Ir2CoNi5Si8 [Pm], +2% uniaxial strain along [010] | DFT-PBE | longest distance from Co to its first shell of neighbours: 2.864 Å | mean transverse strain: -0.784 %
K2CoI4 [P21/m], +0.8% biaxial strain in the (001) plane | DFT-PBEsol | longest distance from Co to its first shell of neighbours: 2.540 Å | strain normal to the (001) plane: -0.730 %